HSE06+SOC gives electrons in RbOH (Cmc21) a S (300 K, doping 1e+18 cm⁻³) of -378 uV/K, a S (300 K, doping 1e+19 cm⁻³) of -190 uV/K and a S (300 K, doping 1e+20 cm⁻³) of -57 uV/K.
HSE06+SOC gives holes in Ba3AsN (C2/m) a peak relaxation-time-normalized power factor at 300 K of 6.8 ×10¹⁰ W/(m K² s), a peak relaxation-time-normalized power factor at 600 K of 18 ×10¹⁰ W/(m K² s) and a peak relaxation-time-normalized power factor at 900 K of 28 ×10¹⁰ W/(m K² s).
r²SCAN predicts that orthorhombic Al2O3 (Pna21, No. 33) (remark: signs depend on the cell's orientation) has a piezoelectric stress coefficient e15 of 0.37 C/m², a piezoelectric stress coefficient e24 of 0.07 C/m², a piezoelectric stress coefficient e31 of -0.01 C/m², a piezoelectric stress coefficient e32 of -0.35 C/m² and a piezoelectric stress coefficient e33 of 0.96 C/m².
r²SCAN gives Na4B2O5 (C2/c) (at 300 K) a lattice thermal conductivity κ_L of an individual 100 nm crystallite along the a axis of 2.4 W/mK, a lattice contribution to the thermal conductivity along b within one grain of size 100 nm of 1.7 W/mK and a c-axis κ_ph within one 100 nm crystallite of 1.9 W/mK.
r2SCAN+rVV10 gives brannerite-type MgV2O6 (C2/m) a root-mean-square displacement of oxygen atoms along a at 298 K of 0.104 Å, a b-axis RMS displacement of O at 298 K of 0.095 Å and an rms displacement of O along c at 298 K of 0.110 Å.
r²SCAN predicts that tetragonal ZnAl2GeN4 (I-42m, No. 121) has a CBM shift per unit temperature at 300 K excluding lattice expansion of -0.17 meV/K, a CBM ZPR (fixed lattice) of -121 meV and a CB edge energy shift ΔE_c at 300 K excluding lattice expansion of -146 meV.
r²SCAN predicts that rhombohedral MgHgO2 (R-3m, No. 166) has an avg. on-site spring constant k of Mg of 146 N/m, an avg. on-site spring constant k of Hg of 270 N/m and an avg. on-site spring constant k of O of 204 N/m.
HSE06+SOC gives electron carriers in tetragonal BaAgSeF (P4/nmm, No. 129) a S (900 K, doping 1e+18 cm⁻³) of -497 uV/K, a S (900 K, doping 1e+19 cm⁻³) of -302 uV/K and a S (900 K, doping 1e+20 cm⁻³) of -129 uV/K.